## Hf3V4N7 [C2/m]
DFT-PBEsol results
formation energy from the elements: -1.45 eV/atom

## Cu2TlAlSe4 [I-42m]
N12 results
formation energy from the elements: -0.35 eV/atom

## LaAsS4 [I41/a]
DFT-PBEsol results
formation energy from the elements: -0.84 eV/atom

## MnFe4Co2Pd [I4/mmm]
MACE-MPA-0 (machine-learned potential) results
formation energy from the elements: 0.09 eV/atom

## AuCo2Sn2 [Pmma]
MACE-MPA-0 (machine-learned potential) results
formation energy from the elements: -0.06 eV/atom

## Au5Sn [C2/m]
WC results
remark: doubtful: it includes the strain energy of another functional's geometry
formation energy from the elements: -0.06 eV/atom
expt.: Au5Sn (ζ′, hcp, R32): formation enthalpy = -34.8 kJ/mol, or -0.0601 eV/atom

## AlB4P5 [R3m]
PET-MAD-S 1.6 (machine-learned potential) results
formation energy from the elements: -0.37 eV/atom

## Fe2Au6Ni [C2/m]
MACE-MPA-0 (machine-learned potential) results
formation energy from the elements: 0.11 eV/atom

## NaCo4F13 [I-4]
PBE+U results
formation energy from the elements: -2.17 eV/atom

## C6H3I2NTe3 [P-1]
r2SCAN+D3(BJ) results
formation energy from the elements: 0.26 eV/atom

## MnFe3 [P2/m]
DFT-PBEsol results
formation energy from the elements: 0.05 eV/atom

## Ca2Rh [I4/mmm]
DFT-PBEsol results
formation energy from the elements: -0.26 eV/atom